First-principles data

hydroxylated monoclinic HfO2(-111) with terminal and bridging OH densities of 2.3 and 2.3 nm⁻² respectively, gain peak (mostly the O-H stretch of hydrogen-bonded OH bonded to two Hf; the 3rd highest in wavenumber of 3 such) in the infrared difference spectrum (after less before, reacting groups only, field normal to the surface, 20 cm-1 line width) of the step O-H* + TaCl5 → O-TaCl4* + HCl, simulation cell of 1.3 nm² by r²SCAN+rVV10 (remark: not checked against measurements; the product may have lower forms) -> ΔIIR gained per cell (equal-height single line) 25 km/mol